Simulation summary

r2SCAN with a full core hole predicts that an O atom (neighbours Zn at 1.94 Å (which has 4 O), Zn at 1.96 Å (4 O), Zn at 2.12 Å (4 O), Zn at 2.12 Å (4 O)) in amorphous Ga-Zn oxide (Ga:Zn = 1:2) (defect-free, quenched sample 1, 1 eV broadening, energy scale calibrated to ZnO's measured peak) (remark: not checked against measurements; a learned potential made the glass) has a σ_peak (O K-edge absorption, 1st of 2 peaks) of 1.11 Mb and a σ_peak (O K-edge, 2nd of 2 peaks) of 0.45 Mb.
LAK with a full core hole on r2SCAN geometries gives an O atom (neighbours Zn at 1.89 Å (which has 4 O), In at 2.07 Å (5 O), In at 2.23 Å (5 O)) in low-density amorphous InGaZnO4 (4.75 g/cm³) (defect-free quenched configuration #6, spectral broadening 1 eV, measured ZnO peak used as the energy calibration standard) (remark: not checked against measurements; a learned potential made the glass) a σ_peak (O K-edge absorption, 1st of 4 peaks) of 0.85 Mb, a σ_peak (O K-edge, 2nd of 4 peaks) of 0.83 Mb, a σ_abs at the 3rd of 4 O K-edge peaks of 0.64 Mb and an absolute height of the 4th of 4 oxygen K-edge XAS peaks of 0.35 Mb.
r2SCAN with a full core hole gives an O atom (neighbours Ga at 1.83 Å (which has 4 O), Ga at 1.94 Å (5 O), Ga at 2.09 Å (5 O); 1.63 Å from the defect) at an O vacancy (charge +2; the missing O was bonded to 3 Ga; nearest metals Ga at 1.9 Å, Ga at 1.9 Å, Ga at 2.0 Å, Ga at 3.1 Å and Ga at 3.2 Å) in Ga2O3 (amorphous) (broadened by 1 eV, energy scale aligned to the experimental peak of ZnO) (remark: not checked against measurements; a learned potential made the glass) a σ_peak (O K-edge absorption, 1st of 2 peaks) of 1.63 Mb and a σ_peak (O K-edge, 2nd of 2 peaks) of 0.76 Mb.
r2SCAN with a full core hole predicts that an O atom (neighbours Zn at 1.94 Å (which has 4 O), Zn at 1.95 Å (4 O), Zn at 1.97 Å (3 O), Zn at 2.01 Å (3 O); 2.65 Å from the defect) at an O vacancy (charge 0; the missing O was bonded to 4 Zn; nearest metals Zn at 1.5 Å, Zn at 1.8 Å, Zn at 2.0 Å, Zn at 2.4 Å and Zn at 3.2 Å) in amorphous In-Zn-O with In:Zn = 1:5 (broadened by 1 eV, energy scale aligned to the experimental peak of ZnO) (remark: not checked against measurements; a learned potential made the glass) has a maximum cross section σ_max of the sole O K-edge absorption peak of 1.09 Mb.